compound; case; functional; remark; O 1s XPS peak position on a binding-energy scale zeroed at the adsorbate-free surface's vacuum level and calibrated with one measured line [eV]; oxygen 1s core-electron binding energy shift (ΔCEBE) from the same level in the substrate [eV]; O 1s XPS shift due to final-state effects, measured from the substrate's own peak [eV]
dehydrated a-SiO₂ (strained, exposed Si sites, 1.4 free OH nm⁻²); O atom (bonded to O and Si of the surface) of adsorbed atomic O, areal coverage of 0.69 per square nanometer; r²SCAN ΔSCF on r²SCAN+rVV10 geometries; "its lab check passed, but had no case like this; one small patch, and a learned potential made the glass; the surface is metastable, as it has a lower form; a bond of the surface opens; less sure, as electrons probably drifted into a level that the hole pulls down"; 539.41; 1.24; -0.32